Computed values

Compound & Symmetry & Case & Functional & Remark & Result \\
\hline
hexagonal Hf2IrAl3 & P63/mmc & - & r2SCAN & - & DOS within ~0.4 eV of EF 0.746 states/eV per atom \\
MgLaCuZn & F-43m & - & LDA & - & DOS within ~0.4 eV of EF 0.563 states/eV per atom \\
trigonal Ti12Al2SnPb & P3m1 & - & PBEsol & - & DOS within ~0.4 eV of EF 1.113 states/eV per atom; highest zone-center phonon frequency of the computed cell 301.7 1/cm; mixing energy relative to Ti6AlSn and Ti6AlPb in the P-3m1 structure 0.653 meV per atom \\
orthorhombic Au7ZnIn2Sb2 & Fmmm & - & vdW-DF2 & - & DOS within ~0.4 eV of EF 0.369 states/eV per atom \\
monoclinic Pd2AsSe & P21/c & neutral V_As center, 32-site supercell & HSE12s & - & DOS within ~0.4 eV of EF 0.350 states/eV per atom \\
A15 Nb3Al & Pm-3n & Cr substituting for Nb, 1 in 24 & r2SCAN & - & DOS within ~0.4 eV of EF 1.062 states/eV per atom; electron spin polarization in an energy window around EF -3.12 %; net spin magnetisation per cell 4.787 μ_B; maximum local spin moment 3.187 μ_B \\
tetragonal Zr4NS & I41md & - & LDA & - & DOS within ~0.4 eV of EF 0.539 states/eV per atom \\
ZnGeH6 & R-3 & Sb substituting for Zn, 1 in 4 & HSE12s & - & DOS within ~0.4 eV of EF 0.085 states/eV per atom \\
orthorhombic Co3Ga2Ge2 & Immm & Rh_Co center (8-fold site), 16.7% Rh doping & r2SCAN & - & DOS within ~0.4 eV of EF 0.389 states/eV per atom; electron spin polarization in an energy window around EF -5.38 %; net spin magnetisation per cell 3.067 μ_B; maximum local spin moment 0.819 μ_B \\
tetragonal Au4Cu & I4/mmm & - & PBEsol & doubtful & DOS within ~0.4 eV of EF 0.263 states/eV per atom \\
trigonal Ti3TaGa2C2 & P3m1 & - & r²SCAN+SOC & - & DOS within ~0.4 eV of EF 0.335 states/eV per atom \\
Ti6Ir7Al16 & Fm-3m & Zn substituting for Al (13-fold site), 1 in 16 & r2SCAN & doubtful & DOS within ~0.4 eV of EF 0.571 states/eV per atom \\
orthorhombic Ir2CoNiRh2Al8 & Imm2 & - & HSE12s & - & DOS within ~0.4 eV of EF 0.298 states/eV per atom; mixing energy relative to IrCoRhAl4 and IrNiRhAl4 in the Amm2 structure -1.093 meV per atom \\
tetragonal VIr & - & As_V center, substitution level 1/16 & HSE06 & - & DOS within ~0.4 eV of EF 0.576 states/eV per atom \\
tetragonal SrMgRh2Ge2 & P4mm & - & PBEsol & - & DOS within ~0.4 eV of EF 0.405 states/eV per atom \\
orthorhombic Ta2Ge & Pnma & Si_Ge center, substitution level 1/8 & SOGGA11 & - & DOS within ~0.4 eV of EF 0.368 states/eV per atom \\
monoclinic YRuPbSi & P21/m & - & PBEsol & - & DOS within ~0.4 eV of EF 0.375 states/eV per atom \\
orthorhombic Ti5WRu6 & Immm & - & r²SCAN-L & - & DOS within ~0.4 eV of EF 0.776 states/eV per atom \\
monoclinic Cr5Te6Se2 & C2/m & Co_Cr center (next to 1 Cr, 1 Se and 5 Te), substitution level 1/10 & LDA & - & DOS within ~0.4 eV of EF 0.513 states/eV per atom; electron spin polarization in an energy window around EF 51.83 %; net spin magnetisation per cell 25.75 μ_B; maximum local spin moment 3.430 μ_B \\
Ta4RhCo & P4/mcc & Fe substituting for Co, 1 in 4 & r²SCAN+rVV10 & - & DOS within ~0.4 eV of EF 0.817 states/eV per atom \\
hexagonal PdCoGe & P-62m & - & r²SCAN+rVV10 & not the ground state & DOS within ~0.4 eV of EF 0.489 states/eV per atom; electron spin polarization in an energy window around EF -50.77 %; maximum local spin moment 1.562 μ_B \\
body-centered cubic Au & - & Re_Au center, substitution level 1/32 & r2SCAN & - & DOS within ~0.4 eV of EF 0.298 states/eV per atom; electron spin polarization in an energy window around EF 3.85 %; net spin magnetisation per cell 2.877 μ_B; maximum local spin moment 2.452 μ_B \\
rhombohedral UAu2Sn & R-3m & - & TASK & - & DOS within ~0.4 eV of EF 0.796 states/eV per atom; maximum local spin moment 2.586 μ_B \\
orthorhombic Ir2AuZn4 & Cmmm & neutral V_Zn center (11-fold site), 28-site supercell & LDA & - & DOS within ~0.4 eV of EF 0.376 states/eV per atom \\
orthorhombic MgV4O10 & Amm2 & W_V center (9-fold site), substitution level 1/12 & MS0 & doubtful: the average over energy may be far from the value at the Fermi level itself, and can even change the other way & DOS within ~0.4 eV of EF 0.086 states/eV per atom; electron spin polarization in an energy window around EF 58.11 % \\
tetragonal AgCuSb & P4/nmm & - & r2SCAN & - & DOS within ~0.4 eV of EF 0.302 states/eV per atom \\
tetragonal Y2HfP3 & I4/mmm & neutral V_Hf center, 30-site supercell & HSE06 & - & DOS within ~0.4 eV of EF 0.121 states/eV per atom \\
orthorhombic La2RhGe & Amm2 & neutral B_i center, 24-site supercell & HSE06 & - & DOS within ~0.4 eV of EF 0.537 states/eV per atom \\
trigonal Sc3PdCu8 & P3m1 & - & optPBE-vdW & - & DOS within ~0.4 eV of EF 0.634 states/eV per atom \\
cubic VIr3 & Pm-3m & Mg_V center, substitution level 1/8 & SOGGA & - & DOS within ~0.4 eV of EF 0.615 states/eV per atom \\
orthorhombic Mg2Zn3Ga4 & Fmmm & - & BEEF-vdW & - & DOS within ~0.4 eV of EF 0.341 states/eV per atom \\
PtPd3Sb & C2/m & - & PBEsol & - & DOS within ~0.4 eV of EF 0.643 states/eV per atom \\